{"formula": "Bi2OI4", "sg": "P-1", "xc": "r2SCAN+rVV10", "magnetic moment [Bohr magnetons per atom]": 0.00}
{"formula": "trigonal YAl2C2", "sg": "P-3m1, no. 164", "xc": "r2SCAN meta-GGA", "atomic volume [Å^3/atom]": 12.8}
{"formula": "tetragonal magnesium manganese(III) oxide (MgMn2O4)", "sg": "I41/amd, no. 141", "xc": "r2SCAN+U", "crystallographic density Dx [g/cm^3]": 4.30, "decomposition energy (negative if stable) [meV/atom]": -5}
{"formula": "orthorhombic SrLaCuS3", "sg": "Pnma, no. 62", "xc": "HSE06 hybrid DFT", "ΔEf [eV per atom]": -1.92}